At the MACE-MPA-0 (machine-learned potential) level, fluorite-type AuIn₂ ((110)-plane biaxial strain: -0.5%) shows an energy relative to the unstrained structure of 0.274 meV/atom and a direction-averaged in-plane stress σip (positive for tension) of -0.354 GPa.
According to r²SCAN, trigonal HfZr₂C₃ (P3m1, #156) (+1.6% biaxial strain parallel to (0001), zero out-of-plane strain) has an energy relative to the unstrained structure of 8.946 meV/atom and a direction-averaged in-plane stress σip (positive for tension) of 5.336 GPa.
According to PET-OMat-S (machine-learned potential), hexagonal ZrSiC₂ (P6₃mc, #186) ((0001)-plane biaxial strain: -1.5%) has an energy relative to the unstrained structure of 5.620 meV/atom and a direction-averaged in-plane stress σip (positive for tension) of -4.493 GPa.
At the PET-OMat-S (machine-learned potential) level, Ag2ZnSiS4 (Pmn21) (+1% biaxial strain in the (001) plane) shows an energy relative to the unstrained structure of 1.377 meV/atom and a direction-averaged in-plane stress σip (positive for tension) of 1.022 GPa.
According to PET-OMat-S (machine-learned potential), trigonal Sc₂CH₂ (P3̄m1, #164) ((0001)-plane biaxial strain: +0.5%) has an energy relative to the unstrained structure of 0.412 meV/atom and a direction-averaged in-plane stress σip (positive for tension) of 1.223 GPa.
At the HISS level, cubic Ag₃AsSe₄ (P4̄3m, #215) ((111)-plane biaxial strain: -1.6%) shows an energy relative to the unstrained structure of 2.791 meV/atom and a direction-averaged in-plane stress σip (positive for tension) of -1.067 GPa.
At the SevenNet-l3i5 (machine-learned potential) level, open-framework elemental silicon (Si24) (Cmcm, #63) (uniaxial strain ε = -1.6% along [010]) shows an energy relative to the unstrained structure of 2.151 meV/atom and a tension-positive uniaxial stress of -1.945 GPa.
According to rVV10, trigonal HfZr₄S₃Se₇ (P3m1, #156) (uniaxial strain ε = +3% along [112̄0]) has an energy relative to the unstrained structure of 7.044 meV/atom and a tension-positive uniaxial stress of 2.939 GPa.
At the r²SCAN level, beta-mercury(II) sulfide (+2.4% [110]/[001] shear strain) shows an energy relative to the unstrained structure of 1.034 meV/atom and a shear stress of 0.541 GPa.
At the CHGNet 0.3.0+D3(BJ) (machine-learned potential) level, 3R-molybdenum(IV) selenide (R3m, #160) ((0001)-plane biaxial strain: +1.2%) shows an energy relative to the unstrained structure of 3.501 meV/atom and a direction-averaged in-plane stress σip (positive for tension) of 2.269 GPa.
According to MACE-MPA-0 (machine-learned potential), cubic trisodium antimonide (uniaxial strain ε = -0.5% along [001]) has an energy relative to the unstrained structure of 0.010 meV/atom and a tension-positive uniaxial stress of -0.024 GPa.
According to MS1, half-Heusler YPdSb ((001)-plane biaxial strain: -1.2%) has an energy relative to the unstrained structure of 3.789 meV/atom and a direction-averaged in-plane stress σip (positive for tension) of -2.167 GPa.